Computed values

crystal	space group	case	method	result
PoGa2S4	I4/m	+3.6% biaxial strain in the (001) plane	DFT (PBEsol)	lowest ω_opt(Γ) (< 0 if imaginary) 90.25 cm^-1; average ε_∞ 7.267; isotropically averaged refractive index n(λ → ∞) 2.696; Δn (n_e − n_o) -0.392
ordered Na0.5Rb0.5TaS2	P-3m1, #164	-	DFT (PBEsol)	lowest ω_opt(Γ) (< 0 if imaginary) 41.67 cm^-1; average κ_L at room temperature 14.08 W/(m·K); in-plane (⊥ c) lattice thermal conductivity at room temperature 19.50 W/(m·K); mean κ_lat of the monoisotopic crystal at room temperature 14.39 W/(m·K)
ordered Hg0.2Zn0.8S0.2Se0.8	R3m, #160	+0.5% biaxial strain in the (10-10) plane	DFT (PBEsol)	lowest ω_opt(Γ) (< 0 if imaginary) 22.29 cm^-1
Ba3Ga2WO9	P-3m1, #164	-	PET-OMat-S+D3(BJ) (machine-learned potential)	lowest ω_opt(Γ) (< 0 if imaginary) 86.01 cm^-1; average κ_L at room temperature 3.276 W/(m·K); in-plane (⊥ c) lattice thermal conductivity at room temperature 3.066 W/(m·K); lattice thermal conductivity κ_L along c at room temperature 3.695 W/(m·K); mean κ_lat of the monoisotopic crystal at room temperature 3.283 W/(m·K)
AgCuAl2Se4	I-42m	-	DFT (PBEsol)	lowest ω_opt(Γ) (< 0 if imaginary) 51.14 cm^-1
CaMg2P2O8	P-3, #147	-	DFT (r2SCAN)	lowest ω_opt(Γ) (< 0 if imaginary) 90.23 cm^-1; average ε_∞ 2.403; isotropically averaged refractive index n(λ → ∞) 1.550; Δn (n_e − n_o) 0.001
Sc2NiPd	P4/mmm, #123	-	DFT (PBEsol)	lowest ω_opt(Γ) (< 0 if imaginary) 111.0 cm^-1
LaLu5WO12	P1, #1	-	PET-OMAD-S (machine-learned potential)	lowest ω_opt(Γ) (< 0 if imaginary) 61.44 cm^-1